HSE06+D3(BJ) predicts that C8H9N3O2Se2 [P-1] (remark: doubtful) has an electron band mass of 6.36 m_e.